Computed values

| Compound | Space group | Case | Functional | Remark | Result |
|---|---|---|---|---|---|
| InGaAl2N4 | P-42m | - | DFT (PBEsol) | - | softest optical mode frequency at q = 0 (negative if unstable) 152.9 cm⁻¹; ⟨ε$_∞$⟩ 5.691 |
| B20 CoSi | P2$_1$3 | biaxially strained by +2.4% in the (001) plane | MACE-MPA-0 (machine-learned potential) | - | softest optical mode frequency at q = 0 (negative if unstable) 148.4 cm⁻¹ |
| rock-salt ZrN | - | biaxially strained by +0.75% in the (001) plane | AM05 | - | softest optical mode frequency at q = 0 (negative if unstable) 479.3 cm⁻¹ |
| α-cristobalite SiO$_2$ | P4$_1$2$_1$2 | -1.5% [001] uniaxial strain | Vashishta (force field) | - | softest optical mode frequency at q = 0 (negative if unstable) 55.26 cm⁻¹ |
| Ga$_3$PAsSb | P3m1 | lattice fixed to that of In$_3$PAsSb | DFT (LDA) | - | softest optical mode frequency at q = 0 (negative if unstable) 50.91 cm⁻¹ |
| Cd$_2$Bi$_2$O$_7$ | Fd-3m | - | MACE-MPA-0 (machine-learned potential) | - | softest optical mode frequency at q = 0 (negative if unstable) 56.20 cm⁻¹ |
| NiPS3 | C2/m | -0.75% biaxial strain in the (001) plane | rVV10 | - | softest optical mode frequency at q = 0 (negative if unstable) 108.0 cm⁻¹ |
| MnHg$_2$Ge$_2$ | Fmmm | - | MACE-MPA-0 (machine-learned potential) | not the ground state | softest optical mode frequency at q = 0 (negative if unstable) 34.55 cm⁻¹ |